Simulation summary

Compound, Space group, Case, Functional, Remark, Result
amorphous Ga-Zn oxide (Ga:Zn = 1:2), -, "O atom (neighbours Ga at 1.87 Å (which has 4 O), Zn at 2.00 Å (4 O), Zn at 2.05 Å (4 O), Zn at 2.13 Å (4 O)), defect-free, quenched sample 7", HSE06 ΔSCF on r²SCAN geometries, not checked against measurements; a learned potential made the glass, core-level O 1s binding-energy shift (relative to its element's mean in the defect-free film) -0.12 eV
SiO2/Si(111) (model 2), -, "O atom (bonded to 2 Si at 1.61 to 1.66 Å with an angle of 140°; 3.8 Å from the defect's centre; at the interface) at a Si dangling bond (backed by three Si, a centre of the Pb family) (charge 0; spin moment 1 μB; 1.6 Å into the Si from the interface) in a stack", HSE06 ΔSCF, atoms' shifts narrowly missed their lab check; one small model of the interface; the mean of any spin-split line, core-level O 1s binding-energy shift (relative to the same atom without the defect) 0.00 eV
"amorphous multicomponent oxide with In, Ga and Zn cations in a mole ratio of 2:3:1", -, "O atom (neighbours Ga at 1.83 Å (which has 4 O), Ga at 1.88 Å (4 O), In at 2.12 Å (5 O)), defect-free, melt-quenched sample 7", HSE06 ΔSCF on r²SCAN geometries, not checked against measurements; a learned potential made the glass, core-level O 1s binding-energy shift (relative to its element's mean in the defect-free film) 0.31 eV
bare amorphous Al2O3 substrate, -, "O atom (bonded to C) of intact adsorbed CO, 0.90 nm⁻² coverage", HSE06 ΔSCF on r²SCAN+rVV10 geometries, "not checked against measurements; one small patch, and a learned potential made the glass; less sure, as electrons probably drifted into a level that the hole pulls down", core-level O 1s binding-energy shift (relative to O bonded to C in gaseous CO) -0.68 eV
SiO2 on polar GaN surfaces, -, O atom (bonded to 2 Si at 1.60 to 1.62 Å with an angle of 153°; 3.3 Å from the defect's centre; 3.0 Å into the amorphous SiO2 from the interface at the Ga face (0001) of GaN) at a Ga dangling bond (backed by three N) with added F (charge 0; at the interface at the Ga face (0001) of GaN) in a stack, r²SCAN ΔSCF on HSE06 geometries, atoms' shifts narrowly missed their lab check; one small model of the interface, core-level O 1s binding-energy shift (relative to the same atom without the defect) -0.21 eV
(101) face of alpha-cristobalite SiO2 carrying 4.9 hydroxyls per square nanometre as single silanols, -, "O atom (in CHO2Ru; bonded to C and Ru; accepting an H bond from O; one of 2 alike) of the adsorbed product of the step O-Ru(C5H5)* + HCOOH → O-Ru(O2CH)* + CpH (earlier: RuCp2 binds at O-H and loses Cp as CpH), 0.61 nm⁻² coverage", r²SCAN ΔSCF on r²SCAN+rVV10 geometries, not checked against measurements; the product may have lower forms, core-level O 1s binding-energy shift (relative to O bonded to C in gaseous HCOOH) -0.55 eV; initial-state part of the O 1s shift (relative to O bonded to C in gaseous HCOOH) 1.28 eV; final-state (screening) part of the O 1s shift (relative to O bonded to C in gaseous HCOOH) -1.83 eV
alpha-tin monoxide, -, "(F_O–H_i) defect complex, charge +2, atom: O with 1 H at 0.99 Å, 3 Sn at 2.26 to 2.39 Å and 1 F at 2.51 Å, 1.0 Å from the defect", HSE06 ΔSCF on r²SCAN geometries, such values missed their lab check, core-level O 1s binding-energy shift (relative to the perfect crystal) 1.81 eV
"amorphous multicomponent oxide with In, Ga and Zn cations in a mole ratio of 4:1:1", -, "O atom (neighbours Ga at 1.83 Å (which has 4 O), In at 2.08 Å (6 O), In at 2.12 Å (5 O); 2.74 Å from the defect) at interstitial H (charge -1; as H on metal; nearest metals Zn at 1.6 Å, In at 2.4 Å, Ga at 2.9 Å, In at 3.0 Å and In at 3.0 Å)", HSE06 ΔSCF on r²SCAN geometries, "not checked against measurements; a learned potential made the glass; usually not the lowest form at this charge; without the cell's charged background, about 0.2 eV higher per unit of positive charge", core-level O 1s binding-energy shift (relative to its element's mean in the defect-free film) -0.16 eV
HfO2/SiO2/Si(001), -, O atom (bonded to 3 Hf at 2.02 to 2.35 Å; 1.8 Å from the defect's centre; 4.9 Å into the amorphous HfO2 from the SiO2/HfO2 interface nearest the channel's lower face) at an O vacancy (charge +2; 4.5 Å into the amorphous HfO2 from the SiO2/HfO2 interface nearest the channel's upper face) in a stack, HSE06 ΔSCF, atoms' shifts narrowly missed their lab check; one small model of the interface; includes a wider rearrangement of the stack; a final state kept from drawing electrons into an empty level, core-level O 1s binding-energy shift (relative to the same atom without the defect) 0.25 eV
hexagonal La2O3, P-3m1, "Sr on La's site next to interstitial H, charge 0, atom: O with 1 H at 0.98 Å, 5 La at 2.72 to 2.95 Å and 1 Sr at 2.97 Å, 1.0 Å from the defect", HSE06 ΔSCF on r²SCAN geometries, such values missed their lab check, core-level O 1s binding-energy shift (relative to the same site in the perfect crystal) 2.86 eV; core-level O 1s binding-energy shift (relative to the mean over O's sites in the perfect crystal) 2.60 eV
amorphous In-Zn oxide (In:Zn = 1:5), -, "O atom (neighbours Zn at 1.95 Å (which has 4 O), Zn at 1.98 Å (4 O), In at 2.13 Å (5 O), In at 2.28 Å (5 O); 2.48 Å from the defect) at an O vacancy (charge 0; the missing O was bonded to 2 In and 2 Zn; nearest metals Zn at 1.7 Å, In at 1.9 Å, In at 2.3 Å, Zn at 2.3 Å and Zn at 2.9 Å)", r²SCAN ΔSCF, not checked against measurements; a learned potential made the glass; it may ionize in a larger cell, core-level O 1s binding-energy shift (relative to its element's mean in the defect-free film) 0.16 eV
a-HfO2 and a-SiO2 between two TiN(001) electrodes (+1.7 O/nm²), -, O atom (bonded to 3 Hf at 1.98 to 2.45 Å; 2.7 Å from the defect's centre; 2.6 Å into the amorphous HfO2 from the electrode's outer plane) at a Ti vacancy (in the electrode's outer plane against the amorphous HfO2) in a stack, PBEsol ΔSCF on r²SCAN geometries, "atoms' shifts narrowly missed their lab check; one small model of the interface; the stack has a lower, rebuilt form", core-level O 1s binding-energy shift (relative to the same atom without the defect) -0.07 eV; initial-state part of the O 1s shift (relative to the same atom without the defect) -0.36 eV; final-state (screening) part of the O 1s shift (relative to the same atom without the defect) 0.29 eV
"ZnO(10-10) (wurtzite), hydroxylated, with 3.0 terminal OH/nm², 3.0 bridging OH/nm² and 3.0 H2O/nm²", -, "O atom (in C9H21O3Ti; bonded to C and Ti; accepting an H bond from O; one of 3 alike) of the adsorbed product of the step O-H* + Ti(OiPr)4 → O-Ti(OiPr)3* + iPrOH, 0.75 nm⁻² coverage", HSE06 ΔSCF on r²SCAN+rVV10 geometries, not checked against measurements; the product may have lower forms, core-level O 1s binding-energy shift (relative to O bonded to C and Ti in gaseous Ti(OiPr)4) -0.45 eV
amorphous Hf0.5Zr0.5O2 on amorphous SiO2, -, O atom (bonded to 1 Zr at 2.05 Å and 2 Hf at 2.11 to 2.13 Å; 5.1 Å from the defect's centre; 2.8 Å into the amorphous Hf0.5Zr0.5O2 from the interface) at an O vacancy (charge 0; 5.6 Å into the amorphous Hf0.5Zr0.5O2 from the interface) in a stack, r²SCAN ΔSCF on HSE06 geometries, atoms' shifts narrowly missed their lab check; one small model of the interface; includes a wider rearrangement of the stack, core-level O 1s binding-energy shift (relative to the mean line inside the amorphous Hf0.5Zr0.5O2 without the defect) -0.02 eV
"amorphous multicomponent oxide with In, Ga and Zn cations in a mole ratio of 1:2:1", -, "O atom (neighbours Ga at 1.93 Å (which has 4 O), Ga at 1.93 Å (4 O), Zn at 1.99 Å (4 O), Zn at 2.20 Å (4 O); 2.36 Å from the defect) at an O vacancy (charge +2; the missing O was bonded to 1 In, 2 Ga and 1 Zn; nearest metals In at 2.2 Å, Ga at 2.3 Å, Ga at 2.3 Å, Zn at 2.4 Å and Ga at 3.2 Å)", HSE06 ΔSCF on r²SCAN geometries, "not checked against measurements; a learned potential made the glass; includes a lasting rearrangement of the glass; without the cell's charged background, about 0.2 eV higher per unit of positive charge", core-level O 1s binding-energy shift (relative to its element's mean in the defect-free film) 1.49 eV
nitrided SiO2 on Si0.75Ge0.25(110) strained to Si, -, O atom (bonded to 2 Si at 1.61 to 1.68 Å with an angle of 148°; 3.4 Å from the defect's centre; 0.5 Å into the amorphous SiO2 from the interface) at a Si dangling bond (backed by two Si and one Ge) (charge -1; 0.6 Å into the Si0.75Ge0.25 from the interface) in a stack, PBEsol ΔSCF on HSE06 geometries, atoms' shifts narrowly missed their lab check; one small model of the interface, core-level O 1s binding-energy shift (relative to the mean line inside the amorphous SiO2 without the defect) -1.19 eV; initial-state part of the O 1s shift (relative to the mean line inside the amorphous SiO2 without the defect) -0.19 eV; final-state (screening) part of the O 1s shift (relative to the mean line inside the amorphous SiO2 without the defect) -1.00 eV
monoclinic hafnium oxide, -, "(Lu_Hf–V_O) defect complex, charge -1, on the O site with 4 Hf at 2.14 to 2.25 Å, atom: O with 2 Hf at 2.00 to 2.08 Å and 1 Lu at 2.16 Å, 2.2 Å from the defect", PBEsol ΔSCF on r²SCAN geometries, such values missed their lab check, core-level O 1s binding-energy shift (relative to the same site in the perfect crystal) -0.55 eV; core-level O 1s binding-energy shift (relative to the mean over O's sites in the perfect crystal) -0.79 eV
a-HfO2 on a-InGaZnO4, -, "O atom (bonded to 1 H at 0.96 Å, 1 Zn at 2.15 Å and 2 In at 2.24 to 2.35 Å; bonded to the added H; 4.9 Å into the amorphous InGaZnO4 from the interface) at a Ga vacancy with added 2 H (charge -1; 4.0 Å into the amorphous InGaZnO4 from the interface) in a stack", r²SCAN ΔSCF on HSE06 geometries, atoms' shifts narrowly missed their lab check; one small model of the interface; includes a wider rearrangement of the stack; the passivant doesn't stay bonded at the defect, core-level O 1s binding-energy shift (relative to the mean line inside the amorphous InGaZnO4 without the defect) 1.74 eV
W(110)/a-Al2O3/W(110) (+6.2 O/nm²), -, O atom (bonded to 1 Al at 1.84 Å and 3 W at 2.10 to 2.21 Å; 3.3 Å from the defect's centre; 1.3 Å outside the electrode's outer plane) at an O vacancy (1.4 Å outside the electrode's outer plane) in a stack, PBEsol ΔSCF on r²SCAN geometries, "atoms' shifts narrowly missed their lab check; one small model of the interface; the stack has a lower, rebuilt form; the shift's zero is unsure by a few tenths of an eV", core-level O 1s binding-energy shift (relative to the mean line 3 to 5.5 Å from the metal in the amorphous Al2O3 without the defect) -0.45 eV; initial-state part of the O 1s shift (relative to the mean line 3 to 5.5 Å from the metal in the amorphous Al2O3 without the defect) 1.07 eV; final-state (screening) part of the O 1s shift (relative to the mean line 3 to 5.5 Å from the metal in the amorphous Al2O3 without the defect) -1.52 eV
amorphous In-Ga-Zn oxide (In:Ga:Zn = 1:3:6), -, "O atom (neighbours Ga at 1.80 Å (which has 4 O), Zn at 1.89 Å (4 O), Zn at 1.95 Å (4 O)), defect-free, quenched sample 8", LAK ΔSCF on r²SCAN geometries, not checked against measurements; a learned potential made the glass, core-level O 1s binding-energy shift (relative to its element's mean in the defect-free film) -0.35 eV
"amorphous multicomponent oxide with In, Ga and Zn cations in a mole ratio of 5:1:6", -, O atom (of those within 4 Å) whose 1s level changes most at an O vacancy holding two H (charge 0), r²SCAN ΔSCF, not checked against measurements; a learned potential made the glass; some sites include a lasting rearrangement of the glass, "core-level O 1s binding-energy shift (relative to its element's mean in the defect-free film, mean over 6 sites) -0.12 eV; core-level O 1s binding-energy shift (relative to its element's mean in the defect-free film, lowest of 6 sites) -0.47 eV; core-level O 1s binding-energy shift (relative to its element's mean in the defect-free film, highest of 6 sites) 0.41 eV; scatter (1σ) of the core-level O 1s binding-energy shift (over 6 sites) 0.32 eV"
a-Al2O3 on a-InGaZn4O7, -, O atom (bonded to 1 H at 0.99 Å and 2 Al at 1.78 to 1.85 Å; bonded to the added H; 2.4 Å into the amorphous Al2O3 from the interface) at an O vacancy with added H (charge +3; 2.6 Å into the amorphous Al2O3 from the interface) in a stack, HSE06 ΔSCF, atoms' shifts narrowly missed their lab check; one small model of the interface; includes a wider rearrangement of the stack; atoms move off their sites; the passivant doesn't stay bonded at the defect, core-level O 1s binding-energy shift (relative to the mean line inside the amorphous Al2O3 without the defect) 2.33 eV
monoclinic HfO2(001) on amorphous SiO2, -, O atom (bonded to 1 Si at 1.64 Å and 2 Hf at 2.17 to 2.27 Å; 2.1 Å from the defect's centre; 0.1 Å into the monoclinic HfO2 from the interface) at an O vacancy (charge +2; 0.7 Å into the monoclinic HfO2 from the interface) in a stack, PBEsol ΔSCF on HSE06 geometries, atoms' shifts narrowly missed their lab check; one small model of the interface, core-level O 1s binding-energy shift (relative to the same atom without the defect) 1.24 eV; initial-state part of the O 1s shift (relative to the same atom without the defect) 1.35 eV; final-state (screening) part of the O 1s shift (relative to the same atom without the defect) -0.11 eV
amorphous ZrO2 on amorphous Al2O3, -, O atom (bonded to 3 Zr at 1.98 to 2.24 Å; 0.8 Å from the defect's centre; 1.5 Å into the amorphous ZrO2 from the interface) at an O vacancy (charge +2; 1.9 Å into the amorphous ZrO2 from the interface) in a stack, r²SCAN ΔSCF on HSE06 geometries, atoms' shifts narrowly missed their lab check; one small model of the interface; includes a wider rearrangement of the stack; atoms move off their sites; the defect has rebonded away from its first site, core-level O 1s binding-energy shift (relative to the same atom without the defect) 0.77 eV